NiCl2·2H2O (C2/m): theory against experiment

Density. Calculations give 2.429 g/cm³ with GGA-PBE and 2.66 g/cm³ with r2SCAN+U+rVV10. Experiment gives 2.585 g/cm³ (X-ray density), 2.622 g/cm³ (single crystal, direct density measurement) and 2.56 g/cm³ (293 K, flotation).

Formation energy. Calculations give -1.084 eV/atom with r2SCAN+U+rVV10. Measurements give -220.8 kcal/mol for NiCl2(H2O)2, or -1.064 eV/atom (formation enthalpy, 298 K) and -220.4 kcal/mol for NiCl2(H2O)2, or -1.062 eV/atom (formation enthalpy, 298.15 K).